Compound  Symmetry  Case  Theory  Remark  Result
Hf2InN  R3m  (11-20) surface, 6.4 Å film  DFT (r2SCAN)  -  electron work function 3.42 eV
hexagonal CoY6Sb2  P-62m  -  SOGGA11  -  mean density of states in a window of roughly ±0.4 eV centred on EF 1.201 states/eV per atom
hexagonal CoO (10-10) surface  P63mc  d_slab = 4.7 Å  HISS  not the ground state  total magnetic moment per atom 1.50 μB per atom
tetragonal NiIrO4 (110) surface  I41md  d_slab = 8.8 Å  hybrid DFT (HSE06)  -  maximum site-projected spin moment 1.153 μB
monoclinic In3AsS3 (010) surface  Cm  d_slab = 10.1 Å  r2SCAN+rVV10  -  specific surface energy 0.56 J m-2
rhombohedral RhSb3S8  R-3m  sheet, 1 ML  PET-OMAD-S (machine-learned potential)  doubtful: it includes the strain energy of another functional's geometry  E_form -0.27 eV per atom
tetragonal NiCo2W  I-4m2  -  PBEsol+DMFT  -  largest long-lived d-shell local moment in the paramagnetic state 0.407 μB; largest instantaneous d-shell magnetic moment 1.488 μB; effective mass enhancement 1.582
rhombohedral AlFeMnMoV  R3m  -  DFT-LDA  doubtful: it includes the strain energy of another functional's geometry  E_form -0.29 eV per atom
L12 InAg3  -  point defect Ta_Ag, substituted fraction x = 1/24  MACE-MPA-0 (machine-learned potential)  -  substitution energy 1.73 eV
tetragonal Sn5CGe4  I-4  -  PET-MAD-S 1.6 (machine-learned potential)  -  average volume per atom 25.7 Å³/atom
tetragonal GaOs2W  P4/mmm  -  r2SCAN-L  -  mean density of states in a window of roughly ±0.4 eV centred on EF 0.579 states/eV per atom
monoclinic Ni4MnSi4Ge2  C2  -  hybrid DFT (HSE06)  -  mean density of states in a window of roughly ±0.4 eV centred on EF 0.262 states/eV per atom; spin polarization near the Fermi level -14.90 %; maximum site-projected spin moment 4.350 μB
InGeS3  -  Te substituting for S in a sheet, 16.7% Te  hybrid DFT (HSE06)  -  lattice parameter a 6.425 Å; geometric thickness (center to center of the outermost atoms) 3.696 Å; average distance from the dopant site to its nearest neighbor 2.537 Å; ΔA_atom/A_atom 4.363 %
rhombohedral NiTeO2  R-3m  point defect C_O, substituted fraction x = 1/16  DFT (PBEsol)  doubtful  substitution energy 3.79 eV
CrAuSe4  P2/m  neutral Au-on-Se antisite (next to 2 Cr and 1 Se), 24-atom cell, from the pure elements  SevenNet-0 (machine-learned potential)  -  formation enthalpy 0.86 eV
tetragonal SnCu2Sc2 (100) surface  P4/mbm  d_slab = 7.1 Å  hybrid DFT (HSE06)  -  computed bandgap 0.00 eV
tetragonal GaCuBe2Te4  I-42m  point defect Pd_Cu, substituted fraction x = 1/4  hybrid DFT (HSE06)  -  computed largest eigenvalue gap in the neighborhood of the Fermi level 0.880 eV; computed HOMO-LUMO gap 0.000 eV
hexagonal AgSrSi  P63/mmc  point defect K_Sr, substituted fraction x = 1/8  DFT (r2SCAN)  -  substitution energy 1.99 eV
tetragonal AuMgBa  P4/nmm  -  DFT (PBEsol)  without LO-TO splitting  highest optical phonon frequency at Γ 248 cm^-1
hexagonal BaSi2  P6/mmm  point defect Zn_Si, substituted fraction x = 1/24  DFT (r2SCAN)  -  substitution energy -0.79 eV
tetragonal Zn3Cd3S4Se2  P-4m2  point defect Cd_Zn[0] (next to 2 S and 2 Se), 24-atom cell, chemical potentials of the pure elements  hybrid DFT (HSE06)  doubtful: it includes the strain energy of another functional's geometry  formation enthalpy 0.38 eV
monoclinic ordered Sr4Te1.5Se1.5  C2/m  -  vdW-DF-cx  -  mean density of states in a window of roughly ±0.4 eV centred on EF 0.267 states/eV per atom
monoclinic Zn5MgO6  P2  -  DFT (r2SCAN)  -  computed largest eigenvalue gap in the neighborhood of the Fermi level 1.569 eV; computed HOMO-LUMO gap 1.569 eV
rhombohedral BiY4Mg3 (11-20) surface  R-3m  d_slab = 8.0 Å  DFT (PBEsol)  -  electron work function 3.62 eV
trigonal GaNiTlF6  P312  -  AM05  doubtful  computed largest eigenvalue gap in the neighborhood of the Fermi level 1.764 eV
monoclinic Bi2CaO4  C2/m  -  WC  doubtful: it includes the strain energy of another functional's geometry  E_form -1.74 eV per atom
monoclinic CuLa3O6 (110) surface  P2/m  d_slab = 12.6 Å  DFT (r2SCAN)  -  specific surface energy 0.79 J m-2
Fr4TeO5  I4  V substituting for Te, 1 in 4  hybrid DFT (HSE06)  -  total spin moment ms of the cell 1 μB
orthorhombic Al2CuIr  Cmme  point defect V_Al[0] (14-fold site), periodic cell with 32 atoms  hybrid DFT (HSE06)  -  mean density of states in a window of roughly ±0.4 eV centred on EF 0.176 states/eV per atom
monoclinic IrK2Cl2Br4 (001) surface  C2/m  d_slab = 17.5 Å  hybrid DFT (HSE06)  -  total magnetic moment per atom 0.11 μB per atom
orthorhombic ordered PbS0.8Te0.2  Immm  point defect V_S[0] (site 2 of 2), 30-atom cell, chemical potentials of the pure elements  DFT (PBEsol)  -  formation enthalpy 2.14 eV
monoclinic TiZnLa2O6  P21/c  point defect Hf_La, substituted fraction x = 1/8  hybrid DFT (HSE06)  -  lattice parameter a 5.511 Å; cell parameter along the b axis 5.639 Å; lattice constant c 9.596 Å; doped-site bond distance d_avg, averaged over the 8 nearest neighbours 2.348 Å; volumetric strain based on volume per atom -0.809 %